Ta$_{2}$CoAl$_{3}$ (R-3m), V$_{\mathrm{Ta}}$ (q = 0) defect, calculated in a cell of 24 atoms by r²SCAN => density of states within about 0.4 eV of the Fermi energy 0.691 states/eV per atom
CaFeGaO$_{4}$ (Cmcm), Co$_{\mathrm{Fe}}$ defect, site fraction 1/6 by HSE06 => computed widest DOS gap near the Fermi level E$_{F}$ 3.610 eV, computed energy gap between occupied and unoccupied states 3.610 eV, cell spin magnetic moment 1 μB, maximum atom-resolved spin moment 3.963 μB
caesium uranate (100) (I4/mmm), 10.9 Å slab by PBEsol+U => surface formation energy 0.49 J/m²
In$_{2}$GaAl$_{3}$P$_{6}$ (P3m1), V$_{\mathrm{Al}}$ (q = 0) defect (site 2 of 3), 36 atoms per supercell, pure elements as reference by GGA-PBEsol (remark: doubtful) => formation energy E$_{f}$ 4.68 eV
TiSn$_{3}$S$_{3}$Se$_{5}$ (Pm), freestanding sheet, 1 ML by HSEsol+SOC (remark: doubtful) => ionization potential (IP) 6.49 eV
orthorhombic perovskite bismuth indate (010) (Pna2$_{1}$), 5.6 Å slab by HSE06 => computed bandgap 3.88 eV
NaTlO$_{2}$ (101) (I4$_{1}$/amd), 8.5 Å slab by r2SCAN+rVV10 => computed bandgap 1.37 eV
PtAg$_{3}$ (Pm-3m), Zn$_{\mathrm{Pt}}$ defect, site fraction 1/8 by GGA-PBEsol => density of states within about 0.4 eV of the Fermi energy 0.279 states/eV per atom